Calculated properties

Task: estimate the PW6B95-D3(BJ)//ωB97X-D3(BJ) result for the initial complex formed between NbBr₅ and CH₃OH in the gas phase before protolytic cleavage to Nb(CH₃O)Br₄ and HBr (calculated as a singlet) (remark: not checked against measurements).
Answer: H_rel (298 K, separated reactants as zero) -72.9 kJ/mol

Task: estimate the r²SCAN result for Si in the symmetric tilt Σ3(112)/[11̄0] GB of fcc Cu (segregation site: most open Cu, boundary area per solute atom = 0.63 nm²) (remark: this method missed its lab check).
Answer: segregation energy ΔE_seg from a bulk Cu substitutional site (negative if bound) 0.05 eV

Q: What does r2SCAN on r2SCAN+rVV10 geometries give for a free-standing (001) slab of polar orthorhombic (Pca21) Hf₀.₅Zr₀.₅O₂ with 2 cation layers (spontaneous polarization along c, Hf/Zr/Hf/Zr plane sequence, top and bottom surfaces each with 2 H₂O added per 26 Å²) (remark: not checked against measurements; includes the effect of the field from its faces' net charge; it may have no barrier to the lower form; only metastable)?
A: The surface excess energy per unit area relative to the parent crystal and gaseous H₂O at 0 K, averaged over both sides is -0.097 J/m2 and the energy measured from the monoclinic (P21/c) bulk and a reservoir of free H₂O at 0 K is -24.4 meV per cation.

Task: estimate the ωB97M(2) with measured sublimation enthalpies result for the reaction Rh(C2H4)2(acac)(g) + 18 O3(g) → Rh(s) + 9 CO2(g) + 11/2 H2(g) + 18 O2(g) + 2 H2O(g) (acac: acetylacetonate) (remark: the same calculation in ωB97M-V missed its lab check).
Answer: ΔH_298K for the reaction -71.58 eV

Q: What does r²SCAN give for Cu3Au-type Ir₃V (crystal structure from r2SCAN)?
A: The vF (Fermi-surface average) is 6.85 ×10⁵ m/s.

Task: estimate the r2SCAN with semicore states result for a Ga atom (bonded to 4 O at 1.83 to 1.98 Å) in InGaZnO₄ in a low-density amorphous state at 5.53 g/cm³ (defect-free, melt-quenched sample 6) (remark: such values missed their lab check; a learned potential made the glass).
Answer: ⁷¹Ga quadrupole coupling C_Q (eQV_zz/h) 22.4 MHz

Task: estimate the PBE0-D3(BJ) result for the gas-phase reaction GeMe3(hmds) → GeMe3 + hmds (hmds: bis(trimethylsilyl)amido).
Answer: Ge-N bond distance to the departing ligand in the reactant complex 1.870 Å, sum of Wiberg-Mayer bond orders to the leaving ligand 0.82, relaxed bond stiffness (inverse compliance) of the bond being cleaved 283 N/m, QTAIM charge of the leaving ligand in the reactant -0.57 e and electronic dissociation energy to unrelaxed fragments 401 kJ/mol

Task: estimate the r2SCAN+rVV10 result for P42/nmc tetragonal Hf₀.₅Zr₀.₅O₂, Mg on 3.12% of cation sites, compensating O vacancies on 1.56% of O sites (lattice-matched to the polar phase's (001) plane under +1% biaxial strain, own minimum-energy orientation, cation disorder from a single Zr₁₆Hf₁₅MgO₆₃ SQS) (remark: the tetragonal cell is distorted, and is tetragonal only on average).
Answer: effective coordination number of magnesium 4.5, mean bond length around Mg 2.060 Å, effective coordination number of hafnium 6.3, mean bond length around Hf 2.126 Å, effective coordination number of zirconium 6.3 and mean bond length around Zr 2.145 Å

Task: estimate the HSE result for interstitial hydrogen near the interface between amorphous SiO₂ and amorphous InGaZnO₄ in model 2 (5.0 Å inside a-InGaZnO₄ from interface 1, coordinated by 1 O (q = +1) or 2 In (q = -1)) (remark: one site in one model; one charge is only metastable; the glass itself may hold the carrier; this method missed its lab check; includes rebonding).
Answer: total mass-weighted displacement, +1/-1 16.9 amu^½ Å

Q: What does r²SCAN give for iridium in Fm3̄m, No. 225 (biaxial tension, εxx = εyy, σzz = 0, z ⊥ (100)) (remark: not checked against measurements; in r2SCAN an instability sets in before the peak)?
A: The biaxial σ_ideal (true stress, first peak) is 39.5 GPa, the in-plane equibiaxial strain ΔL/L0 at the stress peak is 11.2 % and the σ_ideal/M_biaxial is 0.057.

Q: What does TASK on r2SCAN geometries give for 3C-SiC (F-43m) with N on 6.25% of the Si sites (3.0×10²¹ cm⁻³) (periodic array of neutral dopants, at the undoped r2SCAN lattice, site symmetry 3m, no spin-orbit coupling) (remark: not checked against measurements; one dopant per cell can't show mixed charge states)?
A: The number of mobile carriers per dopant in the bands of the host is 0.00.

Task: estimate the binary-encounter-Bethe (BEB) theory on Hartree-Fock orbitals with an ωB97M-V threshold result for gaseous GaF2 (name: gallium difluoride).
Answer: peak total electron-impact ionisation cross-section 4.60 Å²

Task: estimate the ωB97M-V//ωB97X-D3(BJ) result for the gas-phase dissociation GaCl2(OH2)⁻ (in loosely held pieces) → GaCl(OH2)⁻ (as loosely held pieces) + Cl (remark: not checked against measurements).
Answer: energy of dissociation at 0 K 4.99 eV

Task: estimate the HSE result for an O atom (bonded to 2 Si at 1.63 Å with an angle of 135°; 4.0 Å from the defect's centre; 4.5 Å into the amorphous SiO2 from the interface) at interstitial H (charge +1; 6.7 Å into the amorphous SiO2 from the interface) in a stack of monoclinic HfO₂(001) slab supported on non-crystalline SiO₂ (remark: one small model of the interface).
Answer: q_O (IAO, ground state) -0.91 e

Q: What does GGA-PBEsol give for La,Ta-codoped polar orthorhombic HfO₂ (Pca2₁) with 3.12% La and 3.12% Ta on the cation sites (fully relaxed, single Hf₃₀LaTaO₆₄ SQS) (remark: not checked against measurements)?
A: The bulk modulus (Voigt–Reuss–Hill average) is 214 GPa and the Hill average of the shear modulus, μH is 109 GPa.

Q: What does DD-PBE0 give for N_O in amorphous In-Ga-Zn-O (In:Ga:Zn = 1:3:2) (parent site O, CN = 3: Ga (1.87 Å), In (2.07 Å), In (2.07 Å)) (remark: a learned potential made the glass; not checked against measurements, and a related check on crystals missed; one site in one model)?
A: The V_O filling energy per ½N₂ (charge 0 vacant, -1 occupied, εF at the CBM, negative if energy is released) is 0.39 eV and the V_O filling energy per ½N₂ (charge +2 vacant, -1 occupied, εF at the CBM, negative if energy is released) is -2.12 eV.

Task: estimate the rev-vdW-DF2 result for the elementary step Ti(CH₃)Cl* + * → TiCl* + CH₃* on Si-terminated TiSi₂(111) in the C54 phase (remark: this method puts whole depositions too far uphill).
Answer: reaction energy at infinite separation of the adsorbed species -0.40 eV

Q: What does PBE0-D3(BJ)//ωB97X-D3(BJ) give for the gas-phase ion-pair formation e⁻ + IrCp(CO)(OH2) → Ir(CO)(OH2)⁺ + Cp⁻ + e⁻ (remark: not checked against measurements)?
A: The minimum energy thermochemically required for the reaction at 0 K is 8.77 eV.

Task: estimate the r2SCAN ΔSCF on r2SCAN+rVV10 geometries result for a surface Hf atom (bonded to 6 O, and to O of the adsorbate; 1.8 Å below the adsorbate-free surface's top heavy atom; one of 2 alike) beside reacted HCOOH (split into CHO2 (on Hf) and H (on O)) on hydroxylated m-HfO₂(1̄11) with terminal and bridging OH coverages of 2.3 and 2.3 nm⁻² (surface concentration Γ = 0.76 nm⁻²) (remark: its lab check passed, but had no case like this; other products may be lower; less sure for a transition metal in a compound).
Answer: Hf 4f7/2 binding energy shift relative to the substrate peak 0.16 eV, initial-state contribution to the Hf 4f7/2 core-level shift relative to the substrate peak 0.07 eV and final-state component of the Hf 4f7/2 CLS (referenced to the substrate line) 0.09 eV

Q: What does PBE0-D3(BJ) on r2SCAN+rVV10 geometries give for the reaction Y-O + H2O → Y-OH + H-O of one molecule with one Y-O bond in amorphous-phase Y₂O₃ (at one 2.18 Å bond picked as typical, with the attacked Y bonded to 6 O, and the leaving O to 5 Y at angles of 85°, 103°, 118° and 150° to the bond) (remark: a learned potential made the glass; the molecule falls apart with no barrier; the attacked bond doesn't fully break)?
A: The calculated Γ-point band gap of the product supercell is 6.15 eV.

Task: estimate the RPBE//rev-vdW-DF2 result for CH₃CH₂CH surface species on a NiSi₂(111) slab with silicon termination (remark: the same calculation in rev-vdW-DF2 missed its lab check).
Answer: E_form using CH₄ gas and H₂ gas as references 3.18 eV

Task: estimate the PBEsol on r2SCAN geometries result for amorphous Ir₄₅Ta₅₅ with one added Ir atom (relaxed from the largest voids, site-averaged) (remark: not checked against measurements; a learned potential made the glass).
Answer: formation energy with μ_Ir = E(bulk Ir) -0.56 eV and solution energy at the saddle point of the lowest-barrier hop, relative to bulk Ir 1.04 eV

Q: What does r2SCAN ΔSCF on r2SCAN+rVV10 geometries give for an F atom (bonded to Al and Ru of the surface) of reacted ClF3 (split into Cl (on Al and Ru), F (on Al and Ru) and 2 × F (on Al)) on clean RuAl(110) surface (surface concentration Γ = 1.00 nm⁻²) (remark: not checked against measurements; other products may be lower)?
A: The F 1s binding energy shift relative to the average over inequivalent F atoms bonded to Cl in gas-phase ClF₃, with the adsorbate-free surface's work function added is -4.22 eV, the initial-state part of the F 1s shift (relative to F bonded to Cl in gaseous ClF3, the mean over its unlike such atoms, after adding the adsorbate-free surface's work function) is -1.45 eV and the final-state (screening) part of the F 1s shift (relative to F bonded to Cl in gaseous ClF3, the mean over its unlike such atoms, after adding the adsorbate-free surface's work function) is -2.77 eV.

Task: estimate the LAK on r2SCAN geometries result for an O atom (bonded to 1 In and 2 Ga; 2.95 Å from the defect) at an O vacancy (charge 0; the missing O was bonded to 2 In, 1 Ga and 1 Zn; nearest metals In at 1.4 Å, Ga at 1.7 Å, Zn at 2.5 Å, In at 2.5 Å and In at 3.7 Å) in amorphous In-Ga-Zn oxide (In:Ga:Zn = 3:1:1) (remark: such values missed their lab check; a learned potential made the glass).
Answer: electric quadrupole coupling constant C_Q of the O-17 nucleus 4.84 MHz

Task: estimate the PBEsol + non-self-consistent spin-orbit coupling on rescaled r2SCAN geometries result for a suspended (110)-oriented film, 1.75 nm in thickness, of gold in Fm3̄m, No. 225 ([001] transport, 12 ML slab, 300 K) (remark: not checked against measurements).
Answer: ballistic conductance per unit width at E − EF = -0.2 eV 15.5 G₀/nm, ballistic conductance per unit width at E − EF = -0.1 eV 15.6 G₀/nm, ballistic conductance per unit width at E − EF = +0.1 eV 16.0 G₀/nm and ballistic conductance per unit width at E − EF = +0.2 eV 16.3 G₀/nm

Task: estimate the ωB97M-V//ωB97X-D3(BJ) result for gaseous Ga(MeCp) (name: (methylcyclopentadienyl)gallium).
Answer: C 2p character of the orbital vacated on vertical ionization 85 %, Ga 4p character of the orbital vacated on vertical ionization 7 %, H 1s character of the orbital vacated on vertical ionization 5 % and RMS radius of the orbital vacated by vertical ionization 1.9 Å

Q: What does RPBE//r2SCAN+rVV10 give for the etch step NF3(g) → F (on 1 Re) + NF2 (on 1 Re) (NF3 breaking its N-F bond) on clean Re(0001) (1.05 nm² surface cell) (remark: not checked against measurements)?
A: The forward activation barrier starting from the adsorbed reactant is 0.01 eV, the TS energy relative to separated reactants is 0.26 eV, the reverse activation energy is 2.48 eV and the overall barrier height, max(Ej − Ei) for state j after state i is 0.26 eV.

Task: estimate the LAK on r2SCAN geometries result for heavily doped β-Ga₂O₃ (C2/m) in which F occupies 1.11% of the O positions (N_F = 6.3×10²⁰ cm⁻³) (dopants: neutral and periodic, site neighbors: 3 Ga (1 tetrahedral), lattice: undoped r2SCAN, site symmetry: m, SOC: off) (remark: not checked against measurements; another form is close in energy, and other methods may prefer it).
Answer: VBM shift upon doping, with host-core alignment -0.018 eV, spectral weight retained by the valence band edge 97 %, F contribution to the valence band maximum 0.0 %, doping-induced conduction band edge shift (aligned at the host cores) -0.060 eV, fraction of spectral weight preserved at the conduction band edge 99 % and fraction of the conduction band edge state on fluorine 0.3 %

Q: What does HSE06 on r2SCAN geometries give for an In atom (bonded to 5 O; to 6 O without the defect; 2.13 Å from the defect) at an O vacancy (charge 0; the missing O was bonded to 3 In and 1 Zn; nearest metals Zn at 1.7 Å, In at 2.1 Å, In at 2.1 Å, In at 2.6 Å and In at 3.5 Å) in amorphous In-Ga-Zn oxide (In:Ga:Zn = 2:1:1) (remark: such values missed their lab check, which had only other elements; a learned potential made the glass)?
A: The indium-115 quadrupolar coupling C_Q is -227 MHz.

Task: estimate the harmonic transition-state theory on optB88-vdW//rev-vdW-DF2 result for the reaction Si3H8* + Br* → SiH3SiH2SiH2* + HBr* on Si-terminated TaSi2(10-12) (remark: the same calculation in rev-vdW-DF2 missed its lab check on barriers).
Answer: log10 of the forward rate constant in s⁻¹ at 200 °C, per site at unit coverages -1.0, log10 of the forward rate constant in s⁻¹ at 300 °C, per site at unit coverages 1.7, log10 of the forward rate constant in s⁻¹ at 400 °C, per site at unit coverages 3.6 and log10 of the site-normalized backward rate constant in s⁻¹ at unit coverages, 300 °C 7.1

Q: What does transition-state theory on HSE06-D3(BJ)//r2SCAN+rVV10 give for the reaction Ru(tmm)(CO)3 → Ru(tmm)(CO)2* + CO (Ru(tmm)(CO)3 = tricarbonyl(trimethylenemethane)ruthenium) on AlN(0001) surface terminated by NH₂ on three quarters of the top Al and by NH₃ on the remaining quarter (supercell area 1.00 nm², p_gas = 10 Pa) (remark: not checked against measurements; the polar slab has an unscreened field)?
A: The −kB d ln k_des/d(1/T) of the gaseous product at 250 °C is 0.10 eV and the log10(k_des/s⁻¹) of the gaseous product at 250 °C is 12.6.

Q: What does a collision-limit estimate on ωB97M(2)//PBE0-D3(BJ) give for the gas-phase reaction GaEt3(NMe3) → GaEt3 + NMe3 (remark: not checked against measurements)?
A: The upper-limit estimate of log10(k∞ / s⁻¹) at T = 200 °C is 9.1, the upper-limit estimate of log10(k∞ / s⁻¹) at T = 300 °C is 10.7 and the upper-limit estimate of log10(k∞ / s⁻¹) at T = 400 °C is 11.8.